DFT results

Task: estimate the HSE06 result for Ba2Fe6O11 (Pnnm).
Answer: sizes of the largest moments within atomic spheres (Fe) 4.04 μB and sizes of the largest moments within atomic spheres (O) 0.14 μB

Task: estimate the r2SCAN result for CaCeReH6 (F-43m).
Answer: electrons per atom (filled shells, H 1s) 1.2 and band centre from the valence band top (filled shells, H 1s) -4.87 eV

Q: What does r2SCAN+rVV10 give for C<sub>10</sub>H<sub>10</sub>CdCl<sub>2</sub>N<sub>2</sub> (P2<sub>1</sub>/c)?
A: The distance to the next valence band is 0.00 eV.

Q: What does r2SCAN give for Mg<sub>2</sub>ZrPd<sub>9</sub> (P4/mmm)?
A: The plasma frequency is 4.34 eV, the rms Fermi velocity is 3.67 ×10⁵ m/s, the resistivity times mean free path is 11.8 ×10⁻¹⁶ Ω m², the lowest plasma frequency is 3.39 eV, the highest plasma frequency is 4.74 eV and the resistivity times mean free path along best axis is 10.5 ×10⁻¹⁶ Ω m².

Task: estimate the r2SCAN result for 119Sn Mössbauer spectroscopy of Pd<sub>8</sub>GaSn<sub>2</sub> (Immm).
Answer: isomer shift against CaSnO3 or SnO2 (Sn) 1.47 mm/s, quadrupole splitting (Sn) 0.49 mm/s, field gradient Vzz (Sn) -5.93 ×10²¹ V/m² and field gradient's asymmetry (Sn) 0.06

Task: estimate the r2SCAN result for La<sub>2</sub>Au<sub>4</sub>ZnSn (P-3m1).
Answer: absorption of a small sphere in water (400 to 700 nm) 22 μm²/μm³ and absorption of a small sphere in water (700 to 1350 nm) 6.7 μm²/μm³

Q: What does r2SCAN give for Cu2ScLaGe2 (P-3m1)?
A: The shear modulus is 60.1 GPa, the Young's modulus is 149 GPa, the Poisson ratio is 0.24, the density is 6.66 g/cm³, the hydrostatic bulk modulus is 94.5 GPa and the universal anisotropy index is 0.49.

Task: estimate the r2SCAN result for Sc<sub>6</sub>CSe<sub>5</sub> (C2/m).
Answer: resistivity times mean free path along worst axis 20.4 ×10⁻¹⁶ Ω m²

Q: What does r2SCAN+rVV10 give for C<sub>12</sub>H<sub>10</sub>N<sub>2</sub>O (Pc)?
A: The bulk modulus is 12 GPa.

Task: estimate the HSE06 result for CsPdH<sub>2</sub> (Cmcm).
Answer: calculated band gap 0.00 eV

Task: estimate the r2SCAN+SOC result for arsenic monoselenide (AsSe) (P2<sub>1</sub>2<sub>1</sub>2<sub>1</sub>).
Answer: valence spin splitting 0.00 meV, valence spin splitting coefficient α 0.06 eV Å and conduction spin splitting 31 meV

Task: estimate the HSE06 result for K<sub>2</sub>VI<sub>4</sub>Br<sub>2</sub> (C2/m).
Answer: calculated least direct gap 1.12 eV

Task: estimate the r2SCAN result for Sr<sub>2</sub>PdCu<sub>3</sub>Ga<sub>4</sub> (P-4m2) (remark: metallic, and in good metals electrons carry most of the heat).
Answer: bulk over shear modulus 2.69, longitudinal sound speed 4.03 km/s, transverse sound speed 2.01 km/s, mean sound speed 2.25 km/s, Debye temperature 251 K and minimum lattice thermal conductivity 0.63 W/(m K)

Task: estimate the r2SCAN result for BaMg<sub>5</sub>Cu<sub>2</sub> (Immm).
Answer: reflectance (450 nm) 66 %, reflectance (550 nm) 72 %, reflectance (633 nm) 74 % and reflectance (650 nm) 75 %

Task: estimate the r2SCAN result for Sc<sub>4</sub>Mg<sub>5</sub>Ag (P4/mmm).
Answer: mean Bader charge (Sc) 0.87 e, mean Bader charge (Mg) -0.26 e and mean Bader charge (Ag) -2.15 e

Q: What does r2SCAN give for Sc<sub>2</sub>Mn<sub>3</sub>Ru (C2/m)?
A: The net magnetic moment is 0.41 μB per atom.

Q: What does r2SCAN give for HoRhGe (Pnma)?
A: The unscreened plasma energy of free electrons is 3.08 eV, the least unscreened plasma energy over polarisations is 2.63 eV, the lowest plasmon is 16.30 eV, the sunlight absorbed by an opaque piece is 50 %, the daylight through a 10 nm film is 29 % and the width of hyperbolic range is 0.00 eV.

Q: What does r2SCAN give for Ta<sub>2</sub>VSi<sub>2</sub> (P4/mbm) (remark: metallic, and in good metals electrons carry most of the heat)?
A: The electronic thermal conductivity by Wiedemann Franz at 300 K is 14 W/(m K), the bulk over shear modulus is 1.58, the longitudinal sound speed is 6.11 km/s, the transverse sound speed is 3.58 km/s, the mean sound speed is 3.97 km/s, the Debye temperature is 481 K and the minimum lattice thermal conductivity is 1.2 W/(m K).

Task: estimate the r2SCAN result for Na<sub>4</sub>Rh<sub>3</sub>IrSe<sub>8</sub> (R-3m).
Answer: volume 20.4 Å³ per atom

Q: What does r2SCAN give for SrCaPd2In4 (Amm2)?
A: The volume is 23.6 Å³ per atom.

Task: estimate the r2SCAN result for Ho<sub>4</sub>Zr<sub>3</sub>O<sub>12</sub> (P-1) (remark: 4f levels left out).
Answer: energy above hull 0.0 meV/atom and density 7.53 g/cm³

Task: estimate the r2SCAN+rVV10 shifted to the HSE06 gap result for Cs2NpSe3 (C2/m).
Answer: refractive index at 589 nm (nearly perpendicular to the ab plane) 2.36, refractive index at 589 nm (at 40° from a) 2.76 and refractive index at 589 nm (at 40° from b) 2.78

Q: What does r2SCAN+rVV10 give for Y<sub>3</sub>Au<sub>3</sub>Bi<sub>4</sub> (I-43d)?
A: The electron density of states mass is 0.60 m_e, the effective density of conduction states at 300 K is 1.2e+19 per cm³, the distance to the next conduction band is 0.32 eV, the hole mass is 0.93 m_e, the hole density of states mass is 4.7 m_e and the effective density of valence states at 300 K is 2.5e+20 per cm³.

Q: What does r2SCAN give for NbPd<sub>2</sub>Au (Pm)?
A: The permittivity at 633 nm (ε1) is 7.9 and the permittivity at 633 nm (ε2) is 30.